When Ir₄Sn₇Pb in P4̄3m is calculated with LDA (VWN) (remark: doubtful: it includes the strain energy of another functional's geometry), the enthalpy of mixing ΔH_mix from the Fm3̄m end members IrSn₂ and IrPb₂ is 5.614 meV per atom.